Simulation summary

formula & space group & functional & computed smallest valence-to-conduction band gap at the same k-point [eV] \\
\hline
BaSrHfZrO6 & F-43m & SCAN & 3.970 \\